Computed values

* Zr₇Sr₂O₁₆ (112̄3) in R3̄, no. 148, terminated by 2 O over 3 O, from the bulk band edges: HSE ionization potential 7.3 eV
* SiP₂O₇ (112̄0) in P6₃/m, no. 176, terminated by half a layer of O over half a layer of O and O: r²SCAN filled surface states above valence top 1.90 eV, tensile surface stress averaged over directions 1.4 N/m
* Y3AlN in Pm-3m, neutral Al vacancy, Al-rich: r²SCAN formation energy 4.0 eV
* Rh₃Hf₂Ca (101) in P4/mmm, no. 123, terminated by Hf over Rh: r²SCAN outer atoms move out from slab middle (Hf) -0.19 Å
* α-quartz SiO₂, Zr(Si)–v(O) center: r²SCAN metastable transition level above valence band (+1/0) 1.96 eV
* InFeLa₃S₇ (101̄0) in P6₃, no. 173, terminated by half a layer of Fe over S, S, S, La, LaS, InS, La, S, S, S, S, La, InS, LaS, La, S, S, S, 2 Fe and S, from the bulk band edges: r²SCAN electron affinity 4.1 eV
* alpha-FeSO4 in Cmcm, (112) surface, ending in O over O, from the bulk band edges: r2SCAN+U ionization potential 6.9 eV
* PtZnF₆ in R3̄, no. 148, Li(Zn), in the growth regime where the defect forms most readily: r2SCAN with HSE06 band edges (remark: further charges may be stable) formation energy with Fermi level in mid gap -0.31 eV